Calculated properties

In3GaN4 (P63mc)
functional: r2SCAN
mass density: 6.75 g/cm^3
signed distance to the hull of all other phases (positive above): 21 meV per atom
cohesive energy E_c: 3.85 eV per atom

BaMnO2 (No. 152)
functional: r2SCAN+U
net magnetization: 0.00 μB per atom

CuScTi2S6 (No. 141)
functional: r2SCAN
formation energy per atom: -1.51 eV per atom

MgZn2Cl6 (No. 15)
functional: r2SCAN+rVV10
mass density: 2.99 g/cm^3
signed distance to the hull of all other phases (positive above): 24 meV per atom
cohesive energy E_c: 3.12 eV per atom

Mg17AlTe18 (No. 10)
functional: r2SCAN
net magnetization: 0.00 μB per atom

GdGaAl22Ge6O48 (No. 1)
functional: r2SCAN
remark: the magnetic order is undecided
net magnetization: 0.09 μB per atom

CsNb4O10 (No. 2)
functional: r2SCAN
shear modulus G: 21 GPa
E-modulus: 54 GPa

Li2Mo2Se3 (No. 2), (001)-oriented surface
functional: r2SCAN
remark: perhaps lowered by a distortion
E_surf: 0.46 J/m²

YHf2N4 (No. 122), neutral v_N center, N-rich
functional: r2SCAN
formation enthalpy: -1.25 eV

MnU2N4 (No. 139)
functional: r2SCAN
mass density: 11.52 g/cm^3
signed distance to the hull of all other phases (positive above): 32 meV per atom
cohesive energy E_c: 6.14 eV per atom
electronic DOS g(E_F): 0.30 per eV per atom

ZrMoC2 (P63/mmc)
functional: r2SCAN
shear modulus G: 194 GPa
E-modulus: 477 GPa

Mn3As (No. 63)
functional: r2SCAN
atomic volume: 15.3 Å3/atom